| Crystal | Space group | Case | Method | Result | lab value |
|---|---|---|---|---|---|
| LuPtHg | P6₃/mmc, No. 194 | - | r2SCAN meta-GGA | net moment 0.00 μB per atom | - |
| hexagonal tripotassium bismuthide | P6₃/mmc, No. 194 | - | r2SCAN meta-GGA | density 2.99 g/cm³; energy above competing phases -113 meV/atom; cohesive energy 1.72 eV/atom | density = 2.98 g/cm³ (hexagonal, calculated (X-ray) density) |
| La₂LuAlO₆ | P2₁/c, No. 14 | no spin | r2SCAN meta-GGA | volume 12.8 Å³ per atom | - |
| CsLu₃O₄F₂ | P3̄m1, No. 164 | - | HSEsol | calculated least direct gap 4.06 eV; density 8.37 g/cm³; energy above competing phases 175 meV/atom | - |
| AgS3I | Pmna | - | r²SCAN+rVV10 | calculated band gap 1.96 eV | - |
| BaCrSe₃ | P6₃/mmc, No. 194 | - | r²SCAN+rVV10 | largest atomic moment 2.72 μB; magnetisation 0.00 T; size of the spin polarisation at Fermi level 0.0 %; lead of parallel spins over the best other order -22 meV per magnetic atom | - |
| ZnW₂O₄ | Fd3̄m, No. 227 | - | r2SCAN meta-GGA | volume 11.2 Å³ per atom | - |
| BaCrF₄ | R3̄, No. 148 | transition: Curie | r²SCAN+U fit to orders, mean field | mean-field Curie temperature by the fit to orders 84 K | - |
| Rb₂SiH₆ | Fm3̄m, No. 225 | - | HSE06 hybrid DFT | calculated band gap 3.22 eV | - |
| Bi₂Th₃O₈I₂ | I4/mmm, No. 139 | - | r2SCAN meta-GGA | electronic permittivity by r2SCAN 5.83 | - |
| CuCd₂AlSe₄ | I4̄2m, No. 121 | - | r²SCANh | calculated band gap 1.65 eV | - |
| PbLuAgS3 | Cmc21 | - | HSE06 hybrid DFT | calculated band gap 2.24 eV | - |
| Ag₂TiBr₆ | P3̄1m, No. 162 | - | r²SCAN+rVV10 | density 4.95 g/cm³; energy above competing phases 33 meV/atom; cohesive energy 3.12 eV/atom | - |
| Ba₂FeAuO₆ | Fm3̄m, No. 225 | - | r²SCAN+U | net moment 0.00 μB per atom | - |
| LaLuS₃ | Cmcm, No. 63 | start: r²SCAN | GW (G0W0@r²SCAN) | calculated band gap 1.99 eV | - |
| CeCo₃Si₂ | P6/mmm, No. 191 | - | DFT (PBE) | volume 14.0 Å³ per atom | - |
| Sr₃Re₂O₇ | I4/mmm, No. 139 | - | r²SCAN linear response, mean field | mean-field Néel temperature by linear response 1427 K | - |
| MnMoF₅ | C2/c, No. 15 | - | r²SCAN+U | net moment 0.00 μB per atom | - |
| Lu₄O₅S | P3̄m1, No. 164 | - | G0W0@r²SCAN | least direct gap by G0W0 from r2SCAN 4.98 eV; excess of the least direct gap over the band gap by G0W0 from r2SCAN 0.00 eV | - |
| KMoO₂(AsO₄) | P1̄, No. 2 | - | r²SCAN+rVV10 | energy of formation -1.92 eV per atom | - |
| AuHg | P3̄m1, No. 164 | - | r2SCAN meta-GGA | net moment 0.00 μB per atom | - |
| NaMn₃O₆ | Cmmm, No. 65 | - | r2SCAN meta-GGA | volume 10.0 Å³ per atom | - |
| HgMnO3 | Pnma | - | r²SCAN+U | largest atomic moment 2.81 μB; magnetisation 0.65 T; lead of parallel spins over the best other order 7 meV per magnetic atom | - |
| LiBe2(BO3)F2 | P21 | - | r2SCAN meta-GGA | density 2.21 g/cm³; energy above competing phases 57 meV/atom; cohesive energy 5.84 eV/atom | - |